{"compound": "cubic copper", "space_group": "No. 225", "system": "substitutional-interstitial Ir-H pair (Ir on the Cu site), 3.20 Å pair in a 108-site cell, 3 host atoms common to both first shells, H–Cu coordination number 6", "method": "r²SCAN", "excess relaxation volume of the pair over the two separated defects combined [Å³]": -0.1, "greatest distance moved by a host atom [Å]": 0.05, "Bader charge on Ir [e]": -0.69, "minimum Ir-Cu distance [Å]": 2.55, "Ir off-site displacement [Å]": 0.04, "Bader charge on H [e]": -0.27}